First-principles data

crystal	symmetry	case	theory	result
AlB2N3	Imm2	-1% uniaxial strain along [010]	PET-OMAD-S (machine-learned potential)	mean κ_lat (T = 300 K) 138.4 W/m·K; isotopically pure lattice thermal conductivity κ_pure at 300 K, averaged over x, y and z 146.5 W/m·K
Heusler SnRu2Zr	-	biaxial ε∥ = +1%, (001) plane	MACE-MPA-0 (machine-learned potential)	strain energy 3.055 meV per atom; avg. in-plane stress (+ = tension) 2.936 GPa